hexagonal CaAg₂In [No. 194]; r2SCAN+D4; volume 22.4 Å³/atom
monoclinic Pb₃Cd₂S₅ [No. 12], Ga substitutional on Pb (site 1 of 2), site fraction 1/9; PET-OMat-S (machine-learned potential); substitution energy 0.55 eV
rhombohedral LiLuTe₂ [No. 166], (11-20) facet, film thickness 6.3 Å; r²SCAN; electron affinity 3.56 eV
monoclinic FeSeS [No. 14], (010) facet, film thickness 11.0 Å; HSE06; electron affinity 3.93 eV
Hf2InN [R3m], (11-20) surface, 4.8 Å film; HSE06; calculated band gap 0.00 eV
tetragonal YSc₂Zn [No. 99], neutral missing Sc atom (4-fold site), 32-atom supercell; r2SCAN+SOC; density of states within about 0.4 eV of the Fermi level 1.274 states/eV per atom
monoclinic Ba₂SrB₂O₆ [No. 12], neutral missing B atom, 33-atom supercell, elemental reference states; r2SCAN+rVV10; formation energy 10.98 eV
tetragonal ZnIn₆SiN₈ [No. 111], Sn substitutional on Si, site fraction 1/4; r²SCAN; substitution energy 2.86 eV
rhombohedral ordered AlAs₀.₅Sb₀.₅ [No. 166], neutral missing Al atom, 28-atom supercell, elemental reference states; GAM (remark: doubtful: it includes the strain energy of another functional's geometry); formation energy -0.86 eV
Pb2SnS2Se [P-3m1], (10-10) surface, 10.9 Å film; r2SCAN+rVV10 (remark: doubtful: it includes the strain energy of another functional's geometry); surface energy 0.45 J/m2
monoclinic InGa₅Al₂As₈ [No. 5]; PET-OMat-S (machine-learned potential); bulk modulus 59 GPa
Hg2Al7InSb8Te2 [Pm]; r²SCAN; hole mass (harmonic mean over directions) 0.174 m_e; energy of mixing from HgIn4Sb4Te and HgAl4Sb4Te in the R3m structure 1.955 meV/atom
tetragonal Nb₂Pt [No. 140]; r²SCAN; formation energy -0.45 eV/atom
tetragonal Mg₇PbS₄Se₂Te₂ [No. 107]; r²SCAN; electron effective mass 0.37 m_e
BaAg2SnSe2STe [P1]; SevenNet-l3i5+D3(BJ) (machine-learned potential); volume 27.6 Å³/atom
HfZr4TiN6 [Pm]; r²SCAN; density of states within about 0.4 eV of the Fermi level 0.343 states/eV per atom
trigonal Pd₂TeSe₆ [No. 162], (11-20) facet, film thickness 13.4 Å; optPBE-vdW (remark: doubtful: it includes the strain energy of another functional's geometry); surface energy 0.34 J/m2
orthorhombic Sc₂S₂BrI [No. 25], two-dimensional (2D) nanosheet, 1-layer-thick film; SevenNet-0 (machine-learned potential) (remark: doubtful: it includes the strain energy of another functional's geometry); formation energy -1.84 eV/atom
Zr2TiS6 [P-3m1], neutral Zr vacancy, 36-atom cell; r2SCAN+D3(BJ) (remark: doubtful: the moment doesn't fit the electron count, so bands are partly filled on this k-mesh); net spin moment of the cell 0.668 μB; largest spin moment on one atom 0.140 μB
V2Pd9Bi [P4/mmm], neutral Pd vacancy (site 1 of 4), 24-atom cell, from the pure elements; PBEsol; formation energy 0.77 eV
monoclinic Rh₅NiIn₆ [No. 10], (001) facet, film thickness 6.8 Å; r²SCAN; surface energy 1.17 J/m2
Ti4SiC2S [P-6m2], neutral S vacancy, 32-atom cell, from the pure elements; r2SCAN-L (remark: doubtful: it includes the strain energy of another functional's geometry); formation energy 3.64 eV
triclinic PtTeS₄ [No. 2]; rVV10; volume 22.6 Å³/atom
orthorhombic MnFe₃Zn₂Al₂ [No. 69]; r²SCAN; volume 12.9 Å³/atom
V4CrMn3 [P4/mmm], (110) surface, 6.0 Å film; r²SCAN (remark: doubtful); density of states within about 0.2 eV of the Fermi level 0.758 states/eV per atom; spin polarisation near the Fermi level -2.92 %; largest spin moment on one atom 3.157 μB
CuCd2GaS4 [I-42m]; PBEsol+D3; electron effective mass 0.12 m_e
tetragonal Mg₂ZnGa₉ [No. 123], neutral missing Mg atom, 24-atom supercell; HISS; density of states within about 0.4 eV of the Fermi level 0.300 states/eV per atom
cubic MgBe₃Po₄ [No. 215]; PET-MAD-S 1.6 (machine-learned potential); transverse speed of sound in a polycrystal 1.825 km/s; elastic Debye temperature 199.6 K
orthorhombic BaCaZnTe₃ [No. 63], neutral missing Zn atom, 36-atom supercell; r2SCAN+rVV10 (remark: doubtful: the moment doesn't fit the electron count, so bands are partly filled on this k-mesh); net spin moment of the cell 1.316 μB; largest spin moment on one atom 0.372 μB
tetragonal KReCl₄F₂ [No. 139]; PBEsol; formation energy -1.45 eV/atom
Sc2S2Se [Immm], (100) surface, 7.4 Å film; HSE06; electron affinity 3.56 eV
triclinic Rh₂CuAgAl₈ [No. 2], neutral antisite Cu on the Al sublattice (site 2 of 4), 24-atom supercell, elemental reference states; r²SCAN; formation energy -0.32 eV